Relaxed structures from a DFT study of perovskite SrTiO3 with 2 Y for Ti and 1 O vacancy in 8 formula units; lowest arrangement found, stress-free

They can include metastable forms, forms that only their symmetry keeps from distorting, and reference structures, such as a clean host or a free molecule. Many lattices were held, and may come from another functional. Learned potentials proposed many of the starting structures, and made any amorphous part.

A crystal, started in the perovskite structure (23 O, 8 Sr, 6 Ti and 2 Y atoms), relaxed in PBEsol with the lattice free:
39
Lattice="7.9453 0.0115 -0.0124 0.0115 7.9506 -0.0095 -0.0124 -0.0096 8.1188" pbc="T T T"
O 6.318 6.074 0.003
O 5.723 1.753 0.06
O 2.443 1.868 0.125
Sr 4.281 3.96 0.061
Sr 0.04 4.077 0.129
O 1.738 5.93 0.14
Sr 4.234 7.742 0.141
Sr 0.067 7.851 0.378
O 4.051 5.748 1.737
O 6.175 4.035 1.845
Ti 2.127 1.995 1.954
O 1.889 3.829 2.005
O 2.266 7.851 2.048
Ti 2.228 5.97 2.078
O 5.818 7.756 2.193
O 0.302 1.694 2.326
Y 5.975 1.944 2.252
Ti 6.072 5.886 2.265
O 0.02 6.036 2.362
O 3.77 2.018 2.825
O 2.375 5.787 3.922
Sr 0.079 4.031 4.028
O 5.772 5.743 4.072
Sr 4.099 7.857 4.229
Sr 7.889 7.859 4.178
O 6.317 2.06 4.407
Sr 4.129 3.908 4.412
O 1.965 0.181 5.651
O 7.861 5.826 5.739
O 1.925 3.62 5.766
O 3.981 1.917 6.032
O 6.014 7.85 6.033
Y 2.026 5.912 6.103
Ti 6.221 1.978 6.326
Ti 6.082 5.996 6.283
Ti 2.187 1.89 6.385
O 6.065 3.86 6.41
O 4.165 5.803 6.386
O 0.085 1.83 6.722

A crystal, started in the perovskite structure (23 O, 8 Sr, 6 Ti and 2 Y atoms), relaxed in PBEsol with the lattice free:
39
Lattice="7.9646 -0.0028 -0.0405 -0.0027 7.9639 -0.0018 -0.0411 -0.0018 8.0893" pbc="T T T"
O 5.782 1.721 0.044
Sr 4.167 3.996 0.048
O 6.263 6.039 0.007
O 2.493 1.922 0.11
Sr 7.919 4.065 0.074
O 1.783 5.87 0.144
Sr 4.147 7.748 0.148
Sr 7.874 7.881 0.309
O 4.078 5.741 1.772
Ti 2.102 2 1.934
O 6.246 4.032 1.878
O 2.258 7.864 2.005
O 1.894 3.823 2.061
Ti 1.968 6.016 2.103
Y 5.964 1.937 2.225
Ti 5.872 5.863 2.213
O 5.899 7.751 2.179
O 0.289 1.675 2.272
O 0.095 6.061 2.351
O 3.778 1.989 2.782
O 2.384 5.842 3.917
Sr 7.923 4.039 4.008
O 5.745 5.743 4.052
Sr 4.005 7.848 4.176
Sr 7.793 7.861 4.165
Sr 3.99 3.95 4.285
O 6.379 2.031 4.372
O 1.955 0.194 5.636
O 1.924 3.631 5.715
O 7.814 5.813 5.748
O 4.035 1.922 5.962
O 5.975 7.844 6.013
Y 1.961 5.933 6.076
Ti 5.874 1.987 6.22
Ti 6.003 5.988 6.243
Ti 1.92 1.906 6.398
O 5.985 3.864 6.359
O 4.102 5.828 6.361
O 0.125 1.862 6.719
